[DFT-r2SCAN] LiEu4(CN2)3I3 in P63/mmc, (11-21)-oriented surface, outermost layer N, subsurface I, Eu, N, LiC2 (out of LiC3), N, Eu, I, N and Eu2I: electron work function = 2.9 eV